DFT results

Calculations on LaSnSbO6 (P6_322) with r²SCAN yield a magnetic moment of 0.0 μB per atom.